Calculated properties

Ni$_7$Fe$_{22}$O$_{40}$ in P$\bar{1}$, No. 2
functional: derived from the RPA on the spins' coupling (on r²SCAN+U's orbitals)
absolute total-energy difference between ferromagnetic order and the most favorable alternative spin ordering in the random-phase approximation: 225 meV per magnetic atom

CsCoO$_2$ in C2/c, No. 15
functional: derived from the RPA on the spins' coupling (on r²SCAN+U's orbitals)
absolute total-energy difference between ferromagnetic order and the most favorable alternative spin ordering in the random-phase approximation: 245 meV per magnetic atom